Within r2SCAN+rVV10 with HSE06 band edges, Ta2AlC(0001) (P63/mmc)/MoSe2(0001) (P63/mmc) (remark: this method failed a lab check: a barrier's change between two metals on one substrate) is found to have a ΦBn of 0.613 eV and a ΦBp of 0.789 eV. Within r2SCAN+rVV10 with HSE06 band edges, Au(111) (Fm-3m)/SnO2(110) (P42/mnm), coincidence cell 4 (remark: this method failed a lab check: a barrier's change between two metals on one substrate) is found to have a ΦBn of -0.0578 eV and a ΦBp of 2.91 eV. As measured, Au on SnO2 has a Schottky barrier for electrons of 0.98 eV (298 K, photoresponse). Within r2SCAN with HSE06 band edges, Si(110) contacted by Sb is found to have a ΦBn of 0.450 eV and a ΦBp of 0.669 eV. Measurements on Sb on Si find a Schottky barrier for electrons of 0.3 eV (100 to 200 K, n-type, polycrystalline contact, (111) and (100) faces, C-V) and a Schottky barrier for holes of 0.6 eV ((111) face, p-type Si, core-level photoemission). Within r2SCAN+rVV10 with HSE06 band edges, VN(100) (Fm-3m)/Mg2PN3(100) (Cmc21) (remark: this method failed a lab check: a barrier's change between two metals on one substrate) is found to have a ΦBn of 3.18 eV and a ΦBp of 1.97 eV.